Computed values

Within optB86b-vdW, RuNiGaAl (space group Pmmm) is found to have a N(E) within ~0.2 eV of EF of 0.323 states/eV per atom, an average vF of 5.094 10⁵ m/s, a directionally averaged bare plasma frequency of 4.770 eV and a product of resistivity and electron mean free path, averaged over directions of 15.02 10⁻¹⁶ Ω m². rhombohedral trinickel diselenide was studied in LAK, where its N(E) within ~0.2 eV of EF equals 0.423 states/eV per atom. Within r²SCAN, Cu4AgAl5 (space group P4/mmm) is found to have a N(E) within ~0.2 eV of EF of 0.302 states/eV per atom. Y₂PtAl (space group Amm2) was studied in BEEF-vdW, where its N(E) within ~0.2 eV of EF equals 0.970 states/eV per atom and its average vF equals 2.379 10⁵ m/s. SnGe₂ (space group P-3m1) (-1% biaxial strain in the (0001) plane) was studied in HSE06, where its N(E) within ~0.2 eV of EF equals 0.021 states/eV per atom, its energy relative to the unstrained structure equals 2.340 meV/atom and its mean in-plane stress (negative in compression) equals -1.436 GPa. Within vdW-DF-cx, TaPd₂ (space group Immm) (-2.25% biaxial strain in the (100) plane) is found to have a N(E) within ~0.2 eV of EF of 0.573 states/eV per atom, an average vF of 4.909 10⁵ m/s, an energy relative to the unstrained structure of 16.35 meV/atom and a mean in-plane stress (negative in compression) of -7.058 GPa. Mn₂Co₃In (space group Cmmm) was studied in HISS, where its N(E) within ~0.2 eV of EF equals 0.250 states/eV per atom, its spin polarization ratio near the Fermi energy equals -2.46 % and its maximum local spin moment equals 4.285 μB. Within r²SCAN, Ba₂LaS₃ (space group P-3m1) (on the lattice of Ca2LaS3) is found to have a N(E) within ~0.2 eV of EF of 0.250 states/eV per atom. Within WC, Al2Ni3In (space group R-3m) is found to have a N(E) within ~0.2 eV of EF of 0.484 states/eV per atom. ordered Nb₂In₀.₅Ga₀.₅ (space group C2/m) was studied in WC, where its N(E) within ~0.2 eV of EF equals 0.961 states/eV per atom. CuAu₂AsS₄ (space group I-42m) was studied in r²SCAN+SOC, where its N(E) within ~0.2 eV of EF equals 0.167 states/eV per atom. Within HSE12, Y2ZnAl (space group Amm2) is found to have a N(E) within ~0.2 eV of EF of 0.484 states/eV per atom and an average vF of 4.180 10⁵ m/s. Within TM, Hf3C2 (space group P-3m1) is found to have a N(E) within ~0.2 eV of EF of 0.498 states/eV per atom. SrIn4 (space group I4/mmm) was studied in PBEsol, where its N(E) within ~0.2 eV of EF equals 0.274 states/eV per atom, its directionally averaged bare plasma frequency equals 4.240 eV, its bare in-plane plasma frequency ωp,ab equals 4.824 eV, its c-axis Drude plasma frequency equals 2.717 eV, its product of resistivity and electron mean free path, averaged over directions equals 26.98 10⁻¹⁶ Ω m² and its ab-plane ρ × λ equals 21.62 10⁻¹⁶ Ω m². Sn₂MoS₃Te₃ (space group P3m1) was studied in HSE12s, where its N(E) within ~0.2 eV of EF equals 0.286 states/eV per atom. Within LDA, Mo₄W₅ (space group P-3m1) is found to have a N(E) within ~0.2 eV of EF of 0.525 states/eV per atom. Within PBEsol, Ta₂V₂C₃ (space group R3m) (on the lattice of Ta2Nb2C3) is found to have a N(E) within ~0.2 eV of EF of 0.603 states/eV per atom. CrIrTe (space group Cmcm) was studied in LDA, where its N(E) within ~0.2 eV of EF equals 0.407 states/eV per atom. Rh₆Al₂B (space group Fm-3m) was studied in HSEsol+SOC, where its N(E) within ~0.2 eV of EF equals 0.454 states/eV per atom. Within r²SCAN, Ca₂MgCo₂ (space group Immm) (remark: doubtful: it relaxed to a cell whose proportions differ from the given one's by over 8%) is found to have a N(E) within ~0.2 eV of EF of 0.684 states/eV per atom, a spin polarization ratio near the Fermi energy of -29.45 % and a maximum local spin moment of 1.788 μB. In₄NSb₃ (space group R3m) was studied in r²SCAN+SOC, where its N(E) within ~0.2 eV of EF equals 0.148 states/eV per atom. Within v2-sregTM, FeB-type zirconium monogermanide is found to have a N(E) within ~0.2 eV of EF of 0.243 states/eV per atom. FeGa₂Te₄ (space group P-42m) (-3.6% uniaxial strain along [001]) was studied in WC (remark: not the ground state), where its N(E) within ~0.2 eV of EF equals 0.349 states/eV per atom, its spin polarization ratio near the Fermi energy equals -78.00 % and its maximum local spin moment equals 3.044 μB. BaPdAu₂ (space group R-3m) was studied in r²SCAN+SOC, where its N(E) within ~0.2 eV of EF equals 0.504 states/eV per atom and its average vF equals 5.898 10⁵ m/s.